formula & system & theory & remark & mean Bader charge of Mg [e] \\
\hline
tetragonal (P42/nmc) HfO2 with Mg on 6.25% of the cation sites and compensating vacancies on 3.12% of the O sites & clamped to the polar phase's (111) plane at +2% biaxial strain, in its own lowest orientation, one quasi-random Hf30Mg2O62 cell & r²SCAN+rVV10 & the tetragonal cell is distorted, and is tetragonal only on average & 1.76 \\